{"compound": "Al2PSb", "space_group": "P-4m2", "system": "-2.4% uniaxial strain along [100]", "method": "rev-vdW-DF2", "lowest q = 0 optical phonon frequency ν_opt (minus sign if imaginary) [cm^-1]": 94.46}
{"compound": "rock-salt CSi", "system": "+1.2% uniaxial strain along [111]", "method": "GFN1-xTB (tight binding)", "lowest q = 0 optical phonon frequency ν_opt (minus sign if imaginary) [cm^-1]": 272.7}